Computed values

Within ωB97M-V//r2SCAN+rVV10, WCl6 on hydroxylated monoclinic ZrO2(-111) with 4.5 bridging OH per nm² (coverage 0.75 per nm², reacted: split into WCl5 (on O and Zr) and Cl (on Zr), 1 W-Cl bond opened) (remark: not checked against measurements; other products may be lower) is found to have a reactive adsorption energy from the gas (negative if exothermic) of -3.87 eV.

Within RPBE on rescaled r2SCAN geometries, a free-standing 0.23 nm thick (110) film of Ta (Im-3m) (1 atomic layer, 300 K, current along [001]) (remark: not checked against measurements) is found to have a ballistic conductance per width of 8.00 G₀/nm, a ballistic conductance per cross-sectional area of 2.63 ×10¹⁵ S/m², a ratio to the bulk's ballistic conductance per area of 1.51 and a ratio to the bulk's conductivity (at the same constant relaxation time) of 1.61.

the elementary step *SiCl2I → *SiCl2 + *I on tetragonal-phase MoSi2(110) with mixed Mo/Si termination was studied in r2SCAN+rVV10//rev-vdW-DF2 (remark: the same calculation in rev-vdW-DF2 missed its lab check; the top lies below the separated reactants or products), where its activation barrier from the adsorbed reactant equals 0.01 eV.

Within PBE0-D3(BJ)//ωB97X-D3(BJ), the fragmentation of gaseous SiCl2(NCO) into SiCl2 and NCO⁻ upon electron capture (remark: not checked against measurements) is found to have a thermochemical threshold energy at 0 K of -0.11 eV.

Within r2SCAN+rVV10, a free-standing (001) film of 6 cation layers cut from polar orthorhombic (Pca21) Hf0.5Zr0.5O2 (polar axis c, Hf and Zr in alternate planes, with 2 × (O replaced by 2 F) on each face per 26 Å² cell, faces named by its polarization as cut) (remark: not checked against measurements; the film left that phase as it relaxed, and what it became depends on the search) is found to have an excess stress per face along the cell's 5.04 Å edge (positive if tensile) of -5.81 N/m, an excess stress per face perpendicular to the cell's 5.04 Å edge (positive if tensile) of -6.01 N/m and a magnitude of the shear excess stress per face along the cell's 5.04 Å edge of 0.01 N/m.

Within r²SCAN, an O atom (bonded to 2 Ga and 1 Zn; 3.24 Å from the defect) at an O vacancy holding one H (charge -1; as H on metal; the missing O was bonded to 2 In and 1 Ga; nearest metals Zn at 1.7 Å, In at 2.0 Å, In at 2.5 Å, Zn at 3.0 Å and Ga at 3.5 Å) in amorphous InGaZnO4 generated with a cooling rate of 270 K/ps (remark: not checked against measurements; a learned potential made the glass; it may ionize in a larger cell; metals trap two of the electrons, and in HSE06 such forms are almost never as stable as charge +1; without the cell's charged background, about 0.2 eV higher per unit of positive charge; with the core hole its sign may differ) is found to have an initial-state O 1s binding-energy shift (relative to its element's mean in the defect-free film) of -0.13 eV and an initial-state O 1s binding-energy shift (relative to the same atom without the defect) of 0.10 eV.

Within PBEsol, aluminum- and yttrium-doped Pca2_1 Hf0.5Zr0.5O2 with the two dopants on 6.25% and 6.25% of the cation sites respectively and 3.12% of the O sites vacant for charge compensation (stress-free, one quasi-random Hf14Zr14Al2Y2O62 cell, uniform polarization reversal with oxygen crossing the cation planes, through Pbcm) (remark: the same calculation in r2SCAN+rVV10 missed its lab check; real films switch at far lower fields) is found to have an intrinsic coercive field from the path's steepest slope (forward) of 15.2 MV/cm and an intrinsic coercive field from the path's steepest slope (backward) of 16.2 MV/cm.

the reaction CH2C(CH)CH2* → CH2C(C)CH2* + H* on Al-terminated RuAl(100) was studied in r2SCAN+rVV10//rev-vdW-DF2 (remark: not checked against measurements), where its reaction energy (each species adsorbed separately) equals 0.59 eV.

An N atom (bonded to 1 H at 1.01 Å and 2 Si at 1.71 to 1.72 Å; 2.3 Å from the defect's centre; 2.6 Å into the amorphous Si3N4 from the interface) at an N dangling bond (backed by two Si) (charge 0; spin moment 1 μB; 1.2 Å into the amorphous Si3N4 from the interface) in a stack of SiO2 on Si3N4 (model 2) was studied in HSE06 (remark: one small model of the interface), where its intrinsic-atomic-orbital (IAO) charge of N (ground state) equals -0.96 e.

Within r²SCAN, interstitial Cu in alpha-AlF3 (R-3c) is found to have a distance from the Cu atom to its nearest neighbour, F (charge +2) of 1.94 Å, a distance from the Cu atom to its nearest neighbour, F (charge 0) of 2.24 Å and a distance from the Cu atom to its nearest neighbour, F (charge -1) of 2.28 Å.

Within r²SCAN, interstitial H in amorphous In-Ga-Zn-O with an In:Ga:Zn atomic ratio of 1:3:2 (charge 0, with H bonded to Zn at 1.79 Å, Ga at 1.95 Å, and 2.37 Å from the nearest O) (remark: a learned potential made the glass) is found to have a Bader charge of H of -0.23 e.

Within r2SCAN-D4//ωB97X-D3(BJ), the gas-phase ion-pair formation e⁻ + InMe(nPr) → InMe⁻ + nPr⁺ (rearranged) + e⁻ (remark: not checked against measurements) is found to have a thermochemical threshold energy at 0 K of 7.83 eV.

zinc blende AlN with Nd on 16.7% of the cation sites (stress-free, one quasi-random Al40Nd8N48 cell) was studied in PBEsol (remark: the same calculation in HSE06 missed its lab check; 4f levels left out), where its calculated band gap (counting any defect levels) equals 2.65 eV.

Within LDA, anatase TiO2 with 1 In for Ti and 1 Cl for O in 8 formula units (lowest arrangement found, stress-free, space group P1, the ideal anatase cell's axes a ≤ b) (remark: the same calculation in PBEsol on the r2SCAN+rVV10 structure missed its lab check; functionals give different forms of the anatase cell; one mode may be slightly unstable) is found to have an optical permittivity along a of 6.56, an optical permittivity along b of 6.01 and an optical permittivity along c of 5.99.

the unimolecular gas-phase decomposition of ZrCl(NH2)2 to ZrCl(NH2) + NH2 was studied in r2SCAN-D4//ωB97X-D3(BJ) (remark: not checked against measurements; a ground state's spin is unsure), where its bond dissociation energy at 0 K equals 4.41 eV.

the gas-phase dissociation SnH2Ph → SnHPh + H was studied in ωB97M-V//ωB97X-D3(BJ) (remark: not checked against measurements), where its bond dissociation energy at 0 K equals 1.92 eV.

The reaction O-H* + HfCp(NMe2)3 → O-Hf(C5H5)(NMe2)2* + HNMe2 (HfCp(NMe2)3 = (cyclopentadienyl)tris(dimethylamido)hafnium) at a full inhibitor layer of 1,3-dimethylimidazol-2-ylidene (bound by IMe + H* → C5H9N2*; 0.7 per nm²) on amorphous SiO2 with 4.1 OH per nm² (1.45 nm² cell, gas at 10 Pa) was studied in transition-state theory on r2SCAN+rVV10 (remark: not checked against measurements; an unconfirmed saddle; one patch of a glass that a learned potential made; the separated products may be too high; the slab has a lower form; with estimated vibrations), where its log10 of the net rate per site in s⁻¹, ignoring competing reactions (150 °C) equals 4.1, its log10 of the net rate per site in s⁻¹, ignoring competing reactions (250 °C) equals 4.1 and its log10 of the net rate per site in s⁻¹, ignoring competing reactions (350 °C) equals 4.0.

Within CCSD(T) with measured sublimation enthalpies and rev-vdW-DF2's formation energy of the solid, the deposition of NbSi2(s) from NbF5(g) and 13/2 SiH2I2(g), releasing 5/4 SiF4(g), 13/4 SiI4(g) and 13/2 H2(g) is found to have a reaction enthalpy at 298 K of -5.31 eV.

an isolated neutral Xe–La atom pair (lowest electronic state found, head-on collision, by centre-of-mass energy) was studied in scalar-relativistic PBE0 (remark: not checked against measurements), where its distance of closest approach (at 1 eV) equals 2.708 Å, its distance of closest approach (at 3 eV) equals 2.419 Å, its distance of closest approach (at 10 eV) equals 2.069 Å, its distance of closest approach (at 30 eV) equals 1.738 Å, its distance of closest approach (at 100 eV) equals 1.367 Å and its distance of closest approach (at 300 eV) equals 1.038 Å.

the coherent Re/MgO(100) film-substrate system, with Re strained to the bare substrate was studied in PBEsol (remark: the same calculation in r2SCAN+rVV10 missed its lab check on wetting), where its energy per atom to add monolayer 1 from the unstrained bulk metal (negative if it wets) equals 4.19 eV, its energy per atom to add monolayer 2 from the unstrained bulk metal equals -1.57 eV, its energy per atom to add monolayer 3 from the unstrained bulk metal equals 1.13 eV, its change in surface energy from the first monolayer, against the bulk metal equals 7.63 J/m² and its binding energy per atom of the first monolayer against free atoms (positive if bound) equals 4.60 eV.

A pair made of nitrogen incorporated on the carbon sublattice and oxygen incorporated on the carbon sublattice in 4H-SiC (4H polytype, charge +1, on the C site with 4 Si at 1.89 Å, atom: N with 3 Si at 1.81 to 1.82 Å, part of the defect) was studied in r2SCAN ΔSCF (remark: such values missed their lab check), where its core-level N 1s binding-energy shift (relative to N on C's site at charge +1) equals -1.28 eV, its initial-state part of the N 1s shift (relative to N on C's site at charge +1) equals -1.36 eV and its final-state (screening) part of the N 1s shift (relative to N on C's site at charge +1) equals 0.08 eV.

Within r2SCAN+rVV10, a surface W atom (bonded to 10 W, and to C of the adsorbate; level with the adsorbate-free surface's top heavy atom; one of 2 alike) beside intact adsorbed PhSH on pristine W(110) (coverage 0.88 per nm²) (remark: at best metastable, as a reacted form is lower) is found to have a shortest bond length W-W of 2.66 Å, a longest bond length W-W of 3.19 Å and a bond length W-C (to the adsorbate) of 2.45 Å.

The reaction O(surface) + 2 HCl(g) → 2 Cl(surface) + H2O(g) on surface obtained from bare rutile TiO2(110) by removing 7.8 O per nm² and incorporating 2 Cl for every O lost (1.15 nm² cell) was studied in r2SCAN+rVV10 (remark: not checked against measurements; a rebuilt layer, which a real surface needn't reach; sensitive to the slab's thickness), where its mean reaction energy (from zero up to this coverage) equals -0.25 eV and its mean reaction energy (from 5.2 per nm² up to this coverage) equals 0.54 eV.

the sublimation Cu2(iPr-guan)2(s) → Cu2(iPr-guan)2(g) (molecular crystal, space group C2221, 2 formula units per primitive cell) was studied in r2SCAN+rVV10//rev-vdW-DF2 (remark: the same calculation in rev-vdW-DF2 missed its lab check on differences between like compounds), where its static sublimation energy (no vibrations) equals 136.2 kJ/mol and its sublimation enthalpy at 298 K equals 132.7 kJ/mol.